- the reaction N2H4* → 2 NH2* on Ru(10-15) precovered with 2.4 Me-amd per nm², 1.69 nm² cell, Me-amd: N,N'-dimethylacetamidinate: RPBE//rev-vdW-DF2 (remark: the clean surface's cell may differ in width) TS energy shift, covered minus clean surface, gas-referenced 1.03 eV
- pristine AlN(101̄0), ordered monolayer of the alcohol C12H26O (R-OH → RO* + H*, R = dodecyl, H* on a surface anion), molecules packed at 2.59 per nm², 2 to a cell: rev-vdW-DF2 (remark: this kind of calculation missed its lab check; such tilts were far too large) average tilt of the tails away from the perpendicular to the surface 63.5 degrees
- hydroxylated rutile SnO₂(110) with 4.7 terminal OH and 4.7 bridging OH per nm², reaction O-ZnMe* + H2O → O-Zn(OH)* + CH4 (co-reactant's ligand exchange; following O-H* + ZnMe2 → O-ZnMe* + CH4; the grafted Zn is bonded to one O and one OH of the surface), 1.29 nm² surface cell: HSE06-D3(BJ)//r2SCAN+rVV10 (remark: not checked against measurements; other bonds change too; sensitive to the slab's thickness) reaction energy with both reactants and products at infinite separation -0.87 eV, reaction energy from separated reactants to adsorbed products, before desorption -1.14 eV, energy cost of desorbing the gaseous product from the surface 0.27 eV
- Ge(100)-(2×1), with one H on each dimer atom, C atom (in CH3; bonded to 3 H, and to Ge of the surface) of reacted GaMe3 (split into C2H6Ga (on Ge) and CH3 (on Ge)), coverage 0.78 per nm²: r2SCAN ΔSCF on r2SCAN+rVV10 geometries (remark: its lab check passed, but had no case like this; other products may be lower) C 1s core-level binding energy (CLBE, from the surface's pre-adsorption vacuum level, aligned to one measured peak) 289.02 eV
- (101) surface of α-cristobalite SiO₂ with a single-silanol density of 4.9 nm⁻², W atom (in F4HO2W; bonded to 4 F and O, and to O of the surface) of the adsorbed product of the step O-WF5* + H2O2 → O-WF4(OOH)* + HF (earlier: WF6 binds at O-H and loses F as HF), θ = 0.61 nm⁻²: HSE06 ΔSCF on r2SCAN+rVV10 geometries (remark: not checked against measurements; the product may have lower forms; less sure, as electrons probably drifted into a level that the hole pulls down; less sure for a transition metal in a compound) W 4f7/2 BE shift from W with 6 bonded F neighbors in WF₆ vapor -2.98 eV
- hydroxylated α-Al₂O₃(0001) (15.3 bridging OH nm⁻²), reaction O-H* + Al2Me6 → O-Al2Me5* + CH4 (first ligand exchange), 1.37 nm² supercell: HSE06-D3(BJ)//r2SCAN+rVV10 (remark: r2SCAN+rVV10 missed its lab check on barriers; a lower path may exist) reaction barrier with respect to the adsorbed initial state 0.86 eV, energy of the activated complex with the isolated reactants taken as zero -0.39 eV, reverse barrier from the adsorbed products 2.26 eV, overall ΔE‡ including the desorption step (greatest rise from any state to any that follows it) 0.86 eV
- bixbyite In₂O₃ (Ia3̄), point defect Se(O), M_tot = 1 μ_B at q = +5, M_tot = 0 μ_B at q = +4: DD-r2SCAN (remark: it has rearranged away from the named sites; one charge is never the lowest (negative U); an unsure charge correction; such barriers missed their lab check, and real ones can be far lower) Marcus-theory energy barrier to electron capture, initial charge +5 0.93 eV
- decomposition of adsorbed Ir(acac)3 to adsorbed Ir(acac)2 and adsorbed acetylacetonate on the iridium (111) surface precovered with 15.5 zinc atoms per square nanometer, 1.61 nm² cell, acac: acetylacetonate: RPBE//rev-vdW-DF2 transition-state energy relative to the gas-phase reactant 3.76 eV
- monoclinic ZrO₂ (P2₁/c), Ca(Zr)-Ta(Zr), charge 0, spin 1/2, about C1 symmetry, nucleus: Zr with 7 O at 2.07 to 2.22 Å, 2.22 Å from the atom with the most spin: PBEsol on HSE06 geometries (remark: this charge is never the stable one; the isotropic part lacks core polarization) anisotropic component (A∥ − A_iso)/2 of the ⁹¹Zr hyperfine tensor 0.23 MHz
- clean Si(001)-2x1, As top layer, reaction Pb (adatom) + As (top layer) → Pb (top layer) + As (adatom) (incorporation of an adatom), 2.36 nm² surface cell: r2SCAN+rVV10 (remark: not checked against measurements) incorporation energy (negative if favorable) 1.17 eV
- diamond cubic Si (Fd3̄m), Au(Si)-Crᵢ, M_tot = 2 μ_B at q = +1, M_tot = 3 μ_B at q = 0: HISS (remark: may be a broken-symmetry spin state; such values missed their lab check) E_em for electron capture at q = +1 (vertical, if radiative) 0.96 eV, vertical photoionization energy for electron emission from charge state 0 1.15 eV, vertical luminescence energy for valence-band hole capture, initial defect charge 0 0.27 eV, Franck-Condon photoionization energy for hole release from charge +1 0.46 eV
- elementary step Co(CO)₄* → Co(CO)₃* + CO* over the Si termination of CoSi₂(111) in the presence of preadsorbed cobalt (5.4 atoms/nm²), surface cell area 1.12 nm²: rev-vdW-DF2 (remark: this method missed its lab check on clean surfaces' barriers; the program warned about an electronic state; no saddle, as the path falls straight to the products) highest energy on the proposed pathway, relative to the vapor-phase reactant -3.34 eV